Calculated properties

| Crystal | Space group | System | Theory | Remark | Result |
|---|---|---|---|---|---|
| Fr₂NbOF₅ | I4mm | uniaxially strained by -4.5% along [100] | r2SCAN | without LO-TO splitting | highest zone-center phonon frequency 888 cm-1 |
| ReRh₂ | Cmcm | under biaxial strain of +2% in the (010) plane | r²SCAN+SOC | - | volume 14.3 Å³/atom |
| Rb₃K₃Hg₃TeSe₂ | Imm2 | - | r2SCAN | - | highest zone-centre vibration of the computed cell 119.1 cm⁻¹; energy of mixing from RbKHgTe and RbKHgSe in the F-43m structure -0.257 meV/atom |
| Ti₃C₂Si MAX phase | - | - | r²SCAN+SOC | - | formation energy -0.97 eV/atom |
| Mo3Rh2Co | P-6m2 | at 4 GPa | mBEEF | - | net magnetic moment 0.14 μB/atom |
| ordered ScPt₂Zn₀.₅Cd₀.₅ | Cmmm | - | r2SCAN | - | mean distance from Cd to its 12 nearest neighbours 2.867 Å |
| ScAlO3 | P21/m | - | TPSS | doubtful: it includes the strain energy of another functional's geometry | formation energy -3.35 eV/atom |
| ScBi3As4O16 | P2 | - | PBEsol | - | bulk modulus 127 GPa |